Computed values

Within r²SCAN, FeBe5 (F-43m) is found to have an interband ε2 at 3 eV of 14 and an interband ε2 at 5 eV of 9.9. CaLaBi (I4/mmm) was studied in r2SCAN+rVV10, where its magnetic moment per atom equals 0.0 μB/atom.